Simulation summary

LiWF6 (space group P-1) was studied in r2SCAN+U, where its ΔEf equals -2.9 eV atom⁻¹. Experimentally, LiWF6 (R-3) has a formation enthalpy of -2219 kJ/mol (single crystal).